Computed values

[r2SCAN] W-site Mo at the symmetric tilt grain boundary with (112) boundary plane and [1-10] tilt axis in C11b WSi2, one impurity atom per 0.82 nm² (remark: not checked against measurements): lowest segregation energy, referenced to a substitutional site in bulk WSi2 (negative values favour segregation) = -0.01 eV